Pt3W (I4/mmm) by r2SCAN meta-GGA → R(450 nm) 62 %, R(550 nm) 57 %, R(633 nm) 55 %, R(650 nm) 55 %
dititanium carbide (Pbcn) by r2SCAN meta-GGA → R(450 nm) 42 %, R(550 nm) 42 %, R(633 nm) 45 %, R(650 nm) 47 %
LiPb2SbSe4 (Imma) by r2SCAN+rVV10 → R(450 nm) 56 %, R(550 nm) 55 %, R(633 nm) 56 %, R(650 nm) 56 %
Ta2NbRu3 (Pmma) by r2SCAN meta-GGA → R(450 nm) 57 %, R(550 nm) 55 %, R(633 nm) 56 %, R(650 nm) 57 %
BLi2Pt3 (P4_332) by r2SCAN meta-GGA → R(450 nm) 56 %, R(550 nm) 59 %, R(633 nm) 59 %, R(650 nm) 60 %
Ni2RhSc4 (R-3m) by r2SCAN meta-GGA → R(450 nm) 40 %, R(550 nm) 44 %, R(633 nm) 48 %, R(650 nm) 50 %
CaCu4Pd (P-6m2) by r2SCAN meta-GGA → R(450 nm) 50 %, R(550 nm) 56 %, R(633 nm) 63 %, R(650 nm) 65 %
Sr3Ir4Si4 (I-43m) by r2SCAN meta-GGA → R(450 nm) 32 %, R(550 nm) 37 %, R(633 nm) 39 %, R(650 nm) 39 %
MgNi3Sn3 (R-3) by r2SCAN meta-GGA → R(450 nm) 45 %, R(550 nm) 56 %, R(633 nm) 54 %, R(650 nm) 53 %
Sr2InGa3 (Cm) by r2SCAN meta-GGA → R(450 nm) 62 %, R(550 nm) 61 %, R(633 nm) 55 %, R(650 nm) 55 %
NiPd2Pt2 (I4/mmm) by r2SCAN meta-GGA → R(450 nm) 66 %, R(550 nm) 71 %, R(633 nm) 74 %, R(650 nm) 74 %
Zr2TiInN (P4/mmm) by r2SCAN meta-GGA → R(450 nm) 57 %, R(550 nm) 51 %, R(633 nm) 51 %, R(650 nm) 51 %